Simulation summary

crystal & case & method & remark & ¹⁷O quadrupole coupling C_Q (eQV_zz/h) [MHz] & η (EFG) \\
\hline
amorphous InGaZnO4 of low density (5.53 g/cm³) & O atom (bonded to 2 In, 1 Ga and 1 Zn; 3.53 Å from the defect) at an O vacancy holding one H (charge -1; as H on metal; the missing O was bonded to 2 In and 1 Ga; nearest metals In at 1.4 Å, In at 2.1 Å, Ga at 2.7 Å, Ga at 3.2 Å and Zn at 3.2 Å) & r²SCAN & such values missed their lab check; a learned potential made the glass; it may ionize in a larger cell; metals trap two of the electrons, and in HSE06 such forms are almost never as stable as charge +1 & -2.96 & 0.89 \\